Simulation summary

| Formula | Space group | Case | Functional | Energy of formation [eV] |
|---|---|---|---|---|
| Ge2Si | Cm | neutral antisite Ge on the Si sublattice (site 1 of 4), 72-atom simulation cell, Ge-rich chemical potentials | r²SCAN+rVV10 | 0.1 |
| ordered MoS0.5Se1.5 | P3m1 | neutral antisite Se on the S sublattice, supercell size: 24 atoms, reference: pure elements | PET-OMat-S+D3(BJ) (machine-learned potential) | 0.5 |
| Y4ZrN5 | I4/m | neutral Y vacancy defect, supercell size: 30 atoms, reference: pure elements | r2SCAN | 4.7 |
| Fe4RhPt | F-43m | neutral antisite Rh on the Pt sublattice, supercell size: 24 atoms, reference: pure elements | r2SCAN | 0.6 |